{"formula": "RuI* → Ru* + I* on Ru(0001)", "xc": "RPBE//rev-vdW-DF2", "remark": "this method puts whole depositions too far uphill; a pose with a barely broken bond is lower", "reaction energy E_rxn, non-interacting separate adsorbates [eV]": -0.47}